Calculated properties

formula & space group & case & experiment & method & energy of formation [eV per atom] \\
\hline
KSnBi & P63mc & - & - & r2SCAN & -0.36 \\
LiOsO$_4$ & No. 12 & - & - & r2SCAN & -1.32 \\
CaNi4In & F-43m & no spin & - & r2SCAN & -0.17 \\
LiVTe2 & C2/m & - & - & r2SCAN & -0.79 \\
CsCo$_2$O(BO$_3$) & No. 190 & - & - & r2SCAN & -1.70 \\
Mg$_2$CoH$_5$ & No. 139 & - & Mg2CoH5 (P4/nmm): formation enthalpy -215 kJ/mol, or -0.279 eV/atom & r2SCAN & -0.26 \\
BiCrTeO$_6$ & No. 163 & - & - & PBE & -1.37 \\
Mn$_2$Co$_2$C & No. 123 & - & - & r2SCAN & 0.03 \\
FeMoO4 & C2/m, No. 12 & - & FeMoO4 (phase not stated): formation enthalpy -1075 kJ/mol (298 K) & r2SCAN & -1.91 \\
Li$_2$MgGa & No. 225 & - & - & PBE & -0.21 \\
elpasolite Cs2KBiF6 & - & - & - & r2SCAN & -2.85 \\
CrNi2H2 & C2/m & - & - & r2SCAN & 0.05 \\
Cu2(PO4)F & Fddd & - & - & r2SCANh & -1.74 \\
TlCrSe$_2$ & No. 166 & - & - & r2SCAN & -0.71 \\
Rh$_4$B$_3$ & No. 62 & - & - & r2SCAN & -0.25 \\
Rb$_2$Ti$_4$O$_9$ & No. 2 & ISPIN = 1 & - & r2SCAN & -3.01 \\